tetragonal HfSiC2 (P-4m2, no. 115), uniaxial strain ∥ [100]: -3%; LDA; V/N: 13 Å³/atom